PBE0-D3(BJ)/SMD//B3LYP-D4 run on the aqueous cleavage of the Si-Ge bond of SiH2(GeH3)-GeH3 (a cluster model of SiGe) by F⁻ with NH4⁺, 3 further explicit waters, etchant at 1 mol/L, its parts already together, associative path (remark: this method missed its lab check; the change with temperature is unreliable; ωB97M-V's barriers for Ge and SiGe are far above those from measured etch rates) finished: decadic logarithm of the Eyring–Polanyi rate per bond in s⁻¹ at 80 °C with the pre-formed etchant complex at 1 mol dm⁻³ = -2.8
PBE0-D3(BJ)/SMD//B3LYP-D4 run on the aqueous cleavage of the Mo-N bond of MoO2(OH)-NHMoO2OH (a cluster model of the oxidised surface of a nitride of Mo) by H2O2 (keeping its O-O bond), 3 further explicit waters, etchant at 1 mol/L, a path on which the metal first binds the new group (remark: this method missed its lab check; the change with temperature is unreliable; the metal has fewer neighbors than in many solids, so may react far more easily than its film; the metal may hold too few waters; ωB97M-V's barriers on metals are below measured ones; forms with a further bridge, which can be much lower, were left out) finished: log10 of the per-bond transition state theory rate in s⁻¹ at 80 °C in 1 M etchant = 9.9
ωB97M-V/C-PCM//B3LYP-D4 run on Ta-O bond breaking by acid hydrolysis (H₃O⁺, aqueous) in the TaO(OH)₂-OTaO(OH)₂ cluster model of Ta₂O₅, 2 extra explicit H2O, [etchant] = 1 M, hydrolysis pathway (remark: this method missed its lab check; the change with temperature is unreliable; rough, as its top isn't a saddle; the metal has fewer neighbors than in many solids, so may react far more easily than its film; the metal may hold too few waters; ωB97M-V's barriers on metals are below measured ones; forms with a further bridge, which can be much lower, were left out) finished: log10 of the per-bond transition state theory rate in s⁻¹ at 80 °C in 1 M etchant = 0.3, log10 of the per-bond transition state theory rate in s⁻¹ at 160 °C in 1 M etchant = 2.8
LC-ωPBE-D3(BJ)/SMD//B3LYP-D4 run on Si-Si bond cleavage in SiH(SiH₃)₂-SiH₃ (a cluster model of silicon) by HF₂⁻ in aqueous solution, microsolvated by 2 extra waters, 1 mol/L etchant, associative route (remark: this method missed its lab check; the change with temperature is unreliable) finished: log10 of the per-bond transition state theory rate in s⁻¹ at 80 °C in 1 M etchant = -6.2
ωB97M-V/SMD//B3LYP-D4 run on aqueous GeH₂(OH)-SnH₃ + F⁻ reaction (Ge–Sn cleavage, GeSn cluster model), 3 additional explicit water molecules, 1 M etchant, direct pathway without adduct formation (remark: this method missed its lab check; the change with temperature is unreliable) finished: log10 of the per-bond transition state theory rate in s⁻¹ at 80 °C in 1 M etchant = -6.9
LC-ωPBE-D3(BJ)/SMD//B3LYP-D4 run on aqueous cleavage of the Al-O bond of [Al(OH)3-OSi(OH)3]⁻ (a cluster model of a silicate of Al) by H2O2 (keeping its O-O bond), explicit solvation by 3 further H2O, 1 mol dm⁻³ etchant, mechanism in which the metal first coordinates the new ligand (remark: this method missed its lab check; the change with temperature is unreliable; the metal has fewer neighbors than in many solids, so may react far more easily than its film; the metal may hold too few waters; ωB97M-V's barriers on metals are below measured ones; forms with a further bridge, which can be much lower, were left out) finished: log10 of the per-bond transition state theory rate in s⁻¹ at 80 °C in 1 M etchant = 0.4
ωB97M-V/C-PCM//B3LYP-D4 run on wet-etch step in which aqueous H₂PO₄⁻ breaks the Ti-O bond of the TiO₂ cluster model Ti(OH)₃-OTi(OH)₃, explicit solvation by 3 further H2O, 1 mol dm⁻³ etchant, mechanism in which the metal first coordinates the new ligand (remark: this method missed its lab check; the change with temperature is unreliable; the metal has fewer neighbors than in many solids, so may react far more easily than its film; the metal may hold too few waters; ωB97M-V's barriers on metals are below measured ones; forms with a further bridge, which can be much lower, were left out) finished: log10 of the per-bond transition state theory rate in s⁻¹ at 80 °C in 1 M etchant = 4.0, log10 of the per-bond transition state theory rate in s⁻¹ at 160 °C in 1 M etchant = 5.6
PBE0-D3(BJ)/SMD//B3LYP-D4 run on In–O bond cleavage in In(OH)₂(H₂O)-OIn(OH)₂(H₂O) (a cluster model of In₂O₃) by H₂SO₄ in aqueous solution, 1 M pre-complexed etchant, +3 explicit H2O, new metal-ligand bond forms first (remark: this method missed its lab check; the change with temperature is unreliable; the metal has fewer neighbors than in many solids, so may react far more easily than its film; the metal may hold too few waters; ωB97M-V's barriers on metals are below measured ones; forms with a further bridge, which can be much lower, were left out) finished: decadic logarithm of the Eyring–Polanyi rate per bond in s⁻¹ at 80 °C with the pre-formed etchant complex at 1 mol dm⁻³ = 4.3, decadic logarithm of the Eyring–Polanyi rate per bond in s⁻¹ at 160 °C with the pre-formed etchant complex at 1 mol dm⁻³ = 5.9
r²SCAN-D4/SMD//B3LYP-D4 run on Al–Sb bond cleavage in AlCl₂(H₂O)-SbH₂ (a cluster model of AlSb) by HF in aqueous solution, explicit solvation by 3 further H2O, 1 mol dm⁻³ etchant, mechanism in which the metal first coordinates the new ligand (remark: this method missed its lab check; the change with temperature is unreliable; the metal has fewer neighbors than in many solids, so may react far more easily than its film; the metal may hold too few waters; ωB97M-V's barriers on metals are below measured ones) finished: log10 of the per-bond transition state theory rate in s⁻¹ at 80 °C in 1 M etchant = 7.1